Calculated properties

compound & space group & system & theory & ionisation energy [eV] \\
\hline
β-dirubidium oxalate & - & (010) slab, RbO termination above C, from the bulk band edges & r2SCAN & 5.2 \\
BaSrMnSe$_3$ & Pnma, #62 & (101) slab, Mn termination above 3 Se, from the bulk band edges & HSE06 & 5.4 \\
beta-MoSi2 & P6222 & (10-11) surface, ending in half a plane of Si over Si, from the bulk band edges & r2SCAN & 4.4 \\
2H-AgGaO2 & P63/mmc & (10-10) surface, ending in AgO2 over 2 Ga, from the bulk band edges & HSE06 & 6.4 \\